First-principles data

HSE06 ΔSCF on r2SCAN geometries gives a Ga atom (neighbours O at 1.87, 1.90, 1.93, 1.97 and 1.98 Å; nearest metal In at 2.98 Å; 2.38 Å from the defect) at interstitial H (charge +1; as a hydroxyl; nearest metals Ga at 2.4 Å, In at 2.6 Å, Ga at 2.7 Å, Ga at 3.1 Å and Ga at 3.2 Å) in a-In–Ga–Zn–O with cation ratio In:Ga:Zn = 3:2:1 (remark: not checked against measurements; a learned potential made the glass; includes a lasting rearrangement of the glass; without the cell's charged background, about 0.2 eV higher per unit of positive charge) a gallium 2p core-level binding energy minus its mean value in the film without defects of -0.11 eV. r2SCAN ΔSCF gives a metal with a share of the trapped electrons at interstitial H (charge -1; with two electrons trapped on metals) in amorphous In-Ga-Zn oxide (In:Ga:Zn = 1:3:2) (remark: not checked against measurements; a learned potential made the glass; without the cell's charged background, about 0.2 eV higher per unit of positive charge; some sites include a lasting rearrangement of the glass; most sites are probably less stable than at charge +1) a Ga 2p binding energy minus its mean value in the defect-free film (averaged over 20 Ga sites) of -0.45 eV, a Ga 2p XPS binding-energy shift from the element's average in the defect-free film (lowest of 20 sites occupied by Ga) of -0.96 eV, a Ga 2p core-level shift (CLS) from the mean Ga 2p BE of the defect-free film, maximum across the 20 sites that are Ga of 0.05 eV, a Zn 2p binding energy minus its mean value in the defect-free film (averaged over 6 Zn sites) of -0.08 eV, a Zn 2p XPS binding-energy shift from the element's average in the defect-free film (lowest of 6 sites occupied by Zn) of -0.41 eV and a Zn 2p core-level shift (CLS) from the mean Zn 2p BE of the defect-free film, maximum across the 6 sites that are Zn of 0.17 eV. HSE06 ΔSCF gives a Ga atom (bonded to 4 N at 1.87 to 1.99 Å; 3.0 Å from the defect's centre; 1.4 Å into the GaN from the interface at the N face (000-1) of GaN) at a Si dangling bond (backed by three N) (charge 0; spin moment 1 μB; 1.0 Å into the amorphous Si3N4 from the interface at the N face (000-1) of GaN) in a stack of Si₃N₄/GaN structure with polar interfaces (remark: atoms' shifts narrowly missed their lab check; one small model of the interface; the mean of any spin-split line) a Ga 2p core-level shift relative to the mean binding energy inside defect-free GaN of 0.00 eV. HSE06 ΔSCF on r2SCAN geometries gives a Ga atom (with a share of the trapped electrons; neighbours O at 1.94, 1.95 and 1.97 Å; nearest metal Zn at 2.44 Å; 1.47 Å from the defect) at an O vacancy with one H 3.4 Å away (charge -1; as H on metal; the missing O was bonded to 3 In and 1 Ga; the metals nearest to the vacant site are Ga at 1.5 Å, Zn at 1.9 Å, Ga at 2.2 Å, Zn at 3.2 Å and Ga at 3.3 Å) in a-InGaZnO₄ (remark: not checked against measurements; a learned potential made the glass; metals trap two of the electrons, and in HSE06 such forms are almost never as stable as charge +1; without the cell's charged background, about 0.2 eV higher per unit of positive charge) a gallium 2p core-level binding energy minus its mean value in the film without defects of -0.28 eV. PBEsol ΔSCF on r2SCAN geometries gives the gallium–fluorine complex (Ga_Zr–Fᵢ) in baddeleyite (ZrO₂) (charge 0, on the O site with 3 Zr at 2.05 to 2.16 Å, atom: Ga with 5 O at 1.91 to 2.34 Å, part of the defect) (remark: such values missed their lab check, which had only other elements) a Ga 2p XPS chemical shift vs. Ga on the Zr site (q = -1) of 0.36 eV. HSE06 ΔSCF on r2SCAN geometries predicts that a Ga atom (neighbours O at 1.83, 1.83 and 1.85 Å; H at 1.60 Å; nearest metal Ga at 2.69 Å; 1.6 Å from the defect) at interstitial H (charge -1; as H on metal; nearest metals Ga at 1.6 Å, Ga at 2.0 Å, Ga at 3.1 Å, Ga at 3.6 Å and Ga at 3.6 Å) in a-Ga₂O₃ (remark: not checked against measurements; a learned potential made the glass; usually not the lowest form at this charge; without the cell's charged background, about 0.2 eV higher per unit of positive charge) has a gallium 2p core-level binding energy minus its mean value in the film without defects of -0.49 eV. LAK ΔSCF on r2SCAN geometries gives a Ga atom (neighbours O at 1.83, 1.83, 1.84 and 1.85 Å; nearest metal Ga at 3.03 Å; 2.19 Å from the defect) at an O vacancy (charge +2; the missing O was bonded to 3 Ga; nearest metals Ga at 2.0 Å, Ga at 2.2 Å, Ga at 2.2 Å, Ga at 3.1 Å and Ga at 3.6 Å) in amorphous Ga-Zn-O with Ga:Zn = 5:1 (remark: not checked against measurements; a learned potential made the glass; without the cell's charged background, about 0.2 eV higher per unit of positive charge) a gallium 2p core-level binding energy minus its mean value in the film without defects of 0.54 eV. HSE06 ΔSCF on r2SCAN geometries gives a Ga atom (neighbours O at 1.85, 1.85 and 1.92 Å; H at 1.54 Å; nearest metal In at 3.04 Å; 1.54 Å from the defect) at interstitial H (charge -1; as H on metal; nearest metals Ga at 1.5 Å, Ga at 2.6 Å, Ga at 2.9 Å, In at 2.9 Å and Ga at 3.0 Å) in amorphous In-Ga-O with In:Ga = 1:1 (remark: not checked against measurements; a learned potential made the glass; usually not the lowest form at this charge; includes a lasting rearrangement of the glass; without the cell's charged background, about 0.2 eV higher per unit of positive charge) a gallium 2p core-level binding energy minus its mean value in the film without defects of -0.45 eV. r2SCAN ΔSCF on HSE06 geometries predicts that a Ga atom (bonded to 4 N at 1.83 to 1.94 Å; 1.8 Å from the defect's centre; 1.6 Å into the GaN from the interface at the N face (000-1) of GaN) at an N dangling bond (backed by three Ga) (charge -1; 1.0 Å into the GaN from the interface at the N face (000-1) of GaN) in a stack of SiO₂/GaN structure with polar interfaces (remark: atoms' shifts narrowly missed their lab check; one small model of the interface) has a Ga 2p core-level shift relative to the mean binding energy inside defect-free GaN of -1.13 eV. r2SCAN ΔSCF gives a Ga atom (with a share of the trapped electrons; neighbours O at 1.87, 1.89 and 1.90 Å; nearest metal Ga at 2.54 Å; 1.51 Å from the defect) at an O vacancy (charge 0; the missing O was bonded to 3 Ga; nearest metals Ga at 1.5 Å, Ga at 1.9 Å, Ga at 2.1 Å, Zn at 3.2 Å and Zn at 3.6 Å) in amorphous Ga-Zn oxide (Ga:Zn = 1:1) (remark: not checked against measurements; a learned potential made the glass; includes a lasting rearrangement of the glass) a gallium 2p core-level binding energy minus its mean value in the film without defects of -0.58 eV. r2SCAN ΔSCF predicts that a Ga atom (neighbours O at 1.80, 1.83 and 1.85 Å; H at 1.70 Å; nearest metal Ga at 3.03 Å; 1.7 Å from the defect) at an O vacancy holding one H (charge +1; as H on metal; the missing O was bonded to 1 In and 3 Ga; nearest metals Ga at 1.9 Å, Ga at 1.9 Å, Ga at 2.4 Å, In at 2.7 Å and Ga at 3.2 Å) in amorphous In-Ga oxide (In:Ga = 1:2) (remark: not checked against measurements; a learned potential made the glass; without the cell's charged background, about 0.2 eV higher per unit of positive charge) has a gallium 2p core-level binding energy minus its mean value in the film without defects of -0.03 eV. LAK ΔSCF on r2SCAN geometries gives a Ga atom (neighbours O at 1.81, 1.82 and 1.82 Å; H at 1.74 Å; nearest metal Ga at 3.03 Å; 1.74 Å from the defect) at an O vacancy holding one H (charge +1; as H on metal; the missing O was bonded to 2 Ga and 1 Zn; nearest metals Ga at 1.9 Å, Ga at 2.0 Å, Zn at 2.6 Å, Zn at 3.0 Å and Zn at 3.4 Å) in amorphous Ga-Zn oxide (Ga:Zn = 1:5) (remark: not checked against measurements; a learned potential made the glass; without the cell's charged background, about 0.2 eV higher per unit of positive charge) a gallium 2p core-level binding energy minus its mean value in the film without defects of 0.42 eV. PBEsol ΔSCF on r2SCAN geometries predicts that O on P's site next to interstitial H in zinc-blende GaP in F-43m (charge +2, atom: Ga with 1 O at 2.06 Å and 3 P at 2.32 to 2.38 Å, 2.1 Å from the defect) (remark: such values missed their lab check, which had only other elements; one k-point can split like atoms by about 0.3 eV) has a Ga 2p binding energy shift with respect to the pristine bulk of 0.91 eV. r2SCAN ΔSCF on HSE06 geometries gives a Ga atom (bonded to 4 O at 1.87 to 1.92 Å; 3.3 Å from the defect's centre; 0.5 Å into the amorphous InGaZnO4 from the interface) at a Ga vacancy with added 2 H (charge +1; 2.0 Å into the amorphous InGaZnO4 from the interface) in a stack of amorphous Al₂O₃ on an amorphous InGaZnO₄ substrate (remark: atoms' shifts narrowly missed their lab check; one small model of the interface; includes a wider rearrangement of the stack) a Ga 2p BE shift vs. the same atom without the defect of -0.09 eV. r2SCAN ΔSCF gives the phosphorus–sulfur complex (PN–SN) in GaN (charge +1, atom: Ga with 2 N at 1.89 Å, 1 P at 2.18 Å and 1 S at 2.25 Å, 2.2 Å from the defect) (remark: such values missed their lab check, which had only other elements) a Ga 2p binding energy shift with respect to the pristine bulk of 0.56 eV, a Ga 2p BE shift due to initial-state effects, relative to the perfect lattice of 0.91 eV and a final-state contribution to the Ga 2p core-level shift relative to the perfect crystal of -0.35 eV. LAK ΔSCF on r2SCAN geometries gives a Ga atom (with a share of the trapped electrons; neighbours O at 1.85, 1.88 and 1.90 Å; nearest metal In at 2.62 Å; 2.1 Å from the defect) at an O vacancy holding one H (charge -1; as H on metal; the missing O was bonded to 1 In and 2 Ga; nearest metals In at 1.5 Å, Ga at 2.1 Å, Ga at 2.1 Å, In at 3.2 Å and Ga at 3.4 Å) in amorphous In-Ga oxide (In:Ga = 2:1) (remark: not checked against measurements; a learned potential made the glass; the structure isn't a minimum in HSE06; it may ionize in a larger cell; metals trap two of the electrons, and in HSE06 such forms are almost never as stable as charge +1; without the cell's charged background, about 0.2 eV higher per unit of positive charge) a gallium 2p core-level binding energy minus its mean value in the film without defects of -0.72 eV.